| crystal | space group | method | remark | result |
|---|---|---|---|---|
| orthorhombic CaCsF5Rb2 | Immm | r2SCAN meta-GGA | - | modulus of the rubidium nuclear quadrupole coupling e²Qq/h 15.0 MHz; highest zero-field quadrupole resonance frequency of the Rb nuclei 7.75 MHz; electric field gradient Vzz at Ca 0.93 ×10²¹ V/m²; quadrupole asymmetry parameter for calcium 0.15; modulus of the calcium nuclear quadrupole coupling e²Qq/h 0.917 MHz; highest zero-field quadrupole resonance frequency of the Ca nuclei 0.196 MHz |
| LiTlSn2Br6 | R3 | r²SCAN+rVV10 | - | formation energy -1.0 eV/atom |
| hexagonal BFe4Zr | P6/mmm | r2SCAN meta-GGA | - | lightness in the CIE L*a*b* color space 80; CIELAB a* 1; color parameter b* 3; chroma in the CIE L*a*b* colour space 3 |
| monoclinic Na3Sc2SmTe6 | C2/m | r²SCAN+rVV10 | 4f levels left out | computed band gap Eg 1.1 eV |
| Pd7GaP2 | I4/mmm | r2SCAN meta-GGA | - | Re(ε) at 633 nm -8.4; imaginary part of the dielectric constant at a wavelength of 633 nm 23 |
| cubic AlAsV6 | Pm-3 | r2SCAN meta-GGA | - | average partial charge on vanadium by Bader partitioning 0.30 e; average partial charge on aluminum by Bader partitioning -0.29 e; average partial charge on arsenic by Bader partitioning -1.50 e |
| hexagonal As3Ba2Cu6 | P-62m | r2SCAN meta-GGA | - | average Bader volume of Ba 28.0 Å³; average Bader volume of Cu 15.4 Å³; average Bader volume of As 28.6 Å³ |
| triclinic C16H19CrS2 | P-1 | r²SCAN+rVV10 shifted to the HSE06 gap | - | refractive index at 589 nm in a direction 28° from the b axis 1.84; refractive index at 589 nm for light polarized at 22° to a 1.91; refractive index at 589 nm in a direction 63° from the b axis 2.07 |
| tetragonal BCo6Sc2 | I4/mmm | r2SCAN meta-GGA | - | elastic stiffness C11 265 GPa; elastic stiffness C12 140 GPa; elastic stiffness C13 97.1 GPa; elastic stiffness C33 226 GPa; elastic stiffness C44 85.8 GPa; elastic stiffness C66 34.3 GPa |
| cubic Cl8Na6Pd | Fm-3m | r2SCAN meta-GGA | - | computed Eg^dir 1.49 eV |
| CsLa(CO3)2 | C2/c | r2SCAN meta-GGA | - | n(C 2p) per atom summed over filled states 1.4; occupied C 2p band center relative to the valence band maximum -5.75 eV; n(O 2p) per atom summed over filled states 4.7; occupied O 2p band center relative to the valence band maximum -2.86 eV |
| orthorhombic AlCo3V2 | Cmmm | r2SCAN meta-GGA | - | elastic stiffness C11 373 GPa; elastic stiffness C12 97.4 GPa; elastic stiffness C13 138 GPa; elastic stiffness C22 375 GPa; elastic stiffness C23 150 GPa; elastic stiffness C33 300 GPa |
| trigonal Mo3V2W4 | P-3m1 | r2SCAN meta-GGA | - | lightness in the CIE L*a*b* color space 80; CIELAB a* 2; color parameter b* 1; chroma in the CIE L*a*b* colour space 2 |
| tetragonal HfIr5Y4 | P4/mmm | r2SCAN meta-GGA | - | average Bader volume of Y 13.7 Å³; average Bader volume of Hf 12.2 Å³; average Bader volume of Ir 25.5 Å³ |
| orthorhombic BaO16Ta6 | Amm2 | r2SCAN meta-GGA | - | DOS effective mass md* of the conduction band 1.5 m₀; electron effective density of states (Nc) at 300 K 4.4e+19 cm⁻³; energy separation to the next conduction band 0.03 eV; mh 2.7 m₀; mh* (DOS) 3.6 m₀; effective density of states for holes at T = 300 K 1.7e+20 cm⁻³ |
| tetragonal Ag4Ga3GeSr2 | P-4m2 | r2SCAN meta-GGA | - | lightness in the CIE L*a*b* color space 87; CIELAB a* 0.00; color parameter b* 5; chroma in the CIE L*a*b* colour space 5 |
| tetragonal MgZnZr | I4mm | r2SCAN meta-GGA | - | unscreened Drude plasma energy 4.14 eV; lowest principal unscreened plasma frequency 2.26 eV; ħω of the lowest plasmon 14.16 eV; Q_LSP (−ε′/ε″) at 633 nm 0.13; solar absorptance αs (opaque) 42 %; luminous transmittance of a 10 nm thick film 27 % |
| rhombohedral AsN3Th3 | R-3 | r2SCAN meta-GGA | - | mean atomic volume 22 Å^3/atom |
| cubic InNi5Se8 | F-43m | HSE06 hybrid DFT | - | computed band gap in one spin channel 1.57 eV |
| triclinic Ir4Rh5W | P1 | r2SCAN meta-GGA | - | reflectance (λ = 450 nm) 72 %; reflectance (λ = 550 nm) 74 %; reflectance (λ = 633 nm) 75 %; reflectance (λ = 650 nm) 75 % |
| tetragonal O3RaZn2 | I4/mmm | r²SCAN shifted to the HSE06 gap | - | long-wavelength refractive index 2.03; high-frequency relative permittivity 4.12; refractive index at 589 nm 2.08; long-wavelength birefringence 0.011; birefringence value (Δn) at λ = 589 nm 0.015; νd 27 |
| trigonal NbSn2Ti3 | P-3m1 | r2SCAN meta-GGA | - | density of electronic states at εF 0.54 per eV per atom |
| tetragonal BiIrO6Pd | P42nm | r2SCAN meta-GGA | - | Bi 6s partial density of states at the Fermi level per eV per Bi atom 0.080; Bi 6p partial density of states at the Fermi level per eV per Bi atom 0.034; Pd 4d partial density of states at the Fermi level per eV per Pd atom 0.60; Ir 5d partial density of states at the Fermi level per eV per Ir atom 0.51; O 2p partial density of states at the Fermi level per eV per O atom 0.15 |
| tetragonal AgAsLi2S4 | I-42m | r²SCAN + SOC | - | spin-splitting energy ΔE (VB) 15 meV; SOC-induced conduction-band spin splitting 0.00 meV |
| monoclinic AsCu3F6O2 | C2/m | r²SCAN+U+rVV10 | - | Cu 3d partial density of states at the Fermi level per eV per Cu atom 0.11; As 4s partial density of states at the Fermi level per eV per As atom 0.003; As 4p partial density of states at the Fermi level per eV per As atom 0.001; O 2p partial density of states at the Fermi level per eV per O atom 0.083; F 2p partial density of states at the Fermi level per eV per F atom 0.002 |
| hexagonal Nb3S6Sc | P6322 | r2SCAN meta-GGA | - | modulus of the sulfur nuclear quadrupole coupling e²Qq/h 3.46 MHz; highest zero-field quadrupole resonance frequency of the S nuclei 1.87 MHz |
| tetragonal Ag2Mg3Rh | P4/mmm | r2SCAN meta-GGA | metallic, and in good metals electrons carry most of the heat | κe (Wiedemann–Franz, 300 K) 130 W/m·K; ratio of bulk to shear moduli (K/G) 2.00; longitudinal wave velocity 4.65 km/s; vt 2.55 km/s; average sound velocity 2.84 km/s; Debye temperature 329 K; amorphous limit of the lattice thermal conductivity 0.82 W/m·K |
| cubic Br6Cs2GaIn | Fm-3m | r²SCAN+rVV10 | - | electric field gradient Vzz at Cs 0.00 ×10²¹ V/m²; electric field gradient Vzz at In 0.00 ×10²¹ V/m²; electric field gradient Vzz at Ga 0.00 ×10²¹ V/m²; electric field gradient Vzz at Br 28.7 ×10²¹ V/m²; quadrupole asymmetry parameter for bromine 0.00; modulus of the bromine nuclear quadrupole coupling e²Qq/h 214 MHz |
| Ca2Ag2Si | C2/c | r2SCAN meta-GGA | - | interband ε2 at 3 eV 7.2; interband ε2 at 5 eV 4.6 |
| monoclinic AsSe5Ti4 | C2/m | r2SCAN meta-GGA | - | n(Ti 3d) per atom summed over filled states 2.8; occupied Ti 3d band centre relative to EF -2.94 eV; n(As 4s) per atom summed over filled states 1.6; occupied As 4s band centre relative to EF -12.11 eV; n(As 4p) per atom summed over filled states 3.9; occupied As 4p band centre relative to EF -4.16 eV |
| CsCuF3 | I4/mcm | r2SCAN meta-GGA | - | electron effective mass m* 3.80 m₀ |
| Cu4SnP10 | R3m | HSE06 hybrid DFT | - | computed Eg^dir 1.50 eV; computed band gap including spin-orbit coupling 1.04 eV; computed smallest same-k valence-to-conduction gap with SOC 1.49 eV |